{"formula": "Cd2BaP2", "sg": "P-3m1", "case": "+1% biaxial strain in (11-20), no Poisson relaxation", "xc": "GGA-PBE", "mean distance to the nearest neighbour [Å]": 2.815, "shortest distance from Ba to its first shell of neighbours [Å]": 3.288, "longest distance from Ba to its first shell of neighbours [Å]": 3.302}
{"formula": "PZT 50/50 (Pb2ZrTiO6)", "sg": "P4/mmm", "xc": "GGA-PBE", "hole mass (harmonic mean over directions) [m_e]": 0.420}
{"formula": "CuPt-ordered InGaSb2", "sg": "R3m", "case": "+2.4% biaxial strain in the (0001) plane", "xc": "GGA-PBE", "lowest optical phonon at the zone centre (negative if imaginary) [cm⁻¹]": 36.84}
{"formula": "MnTe2", "sg": "Fd-3m", "xc": "PBE+rVV10L", "magnetic moment [μB/atom]": 1.0}